When an N atom (in C4H11NSi; bonded to 2 C and Si; accepting an H bond from O) of the adsorbed product of the step O-SiH2(NEt2)* + H → O-SiH(NEt2)* + H2 (earlier: SiH2(NEt2)2 binds at O-H and loses NEt2 as HNEt2) on α-cristobalite SiO2(101) with 4.9 single silanols per nm² (coverage 0.61 per nm²) is calculated with HSE06 ΔSCF on r2SCAN+rVV10 geometries (remark: not checked against measurements; the product may have lower forms), the core-level N 1s binding-energy shift (relative to N bonded to 2 C and Si in gaseous SiH2(NEt2)2) is 0.84 eV.
When an O vacancy holding one H (charge 0; with one electron trapped on metals) in amorphous ternary oxide containing indium and gallium in a mole ratio of 1 to 1 is calculated with r²SCAN (remark: not checked against measurements; a learned potential made the glass; such forms are almost never the stable ones; some sites may ionize in a larger cell), the average overall EPR linewidth (standard deviation) from In, Ga and H hyperfine interactions for 5 sites is 496.9 mT, the standard deviation σ of the entire electron paramagnetic resonance spectrum due to indium, gallium and hydrogen hyperfine splittings, smallest of 5 sites is 98.9 mT, the maximum standard deviation of the full EPR spectrum due to In, Ga and H hyperfine coupling among 5 sites is 784.6 mT and the 1σ spread over 5 sites in the rms width of the full EPR spectrum due to In, Ga and H hyperfine splittings is 286.1 mT.
We ran HSE on an O vacancy near the interface of HfO2/SiO2 on Si(001) (0.2 Å into the Si from interface 4, the lower (001) face of Si against SiO2, at a site bonded to 2 Si) (remark: one site in one model) and found that its total spin moment in charge state -1 is 1 Bohr magnetons, its shortest Si···Si separation across the vacancy, charge state -1 is 5.34 Å and its Hirshfeld spin moment of the Si atom carrying the most spin, charge state -1 is 0.53 Bohr magnetons.
When the reaction N-H* + Ge2H6 → N-GeH2(GeH3)* + H2 on NH2/NH-terminated amorphous Si3N4 (4.3 NH2/nm², 4.3 NH/nm²) (lateral cell area 1.16 nm², under 10 Pa of gas) is calculated with transition-state theory on rev-vdW-DF2//r2SCAN+rVV10 (remark: this method missed its lab check on sticking probabilities; its edge-sharing tetrahedra may be unusually reactive; one patch of a glass that a learned potential made; the slab has a lower form; with estimated vibrations), the base-10 logarithm of the unimolecular rate constant from the adsorbed state in s⁻¹ at 250 °C is -3.5.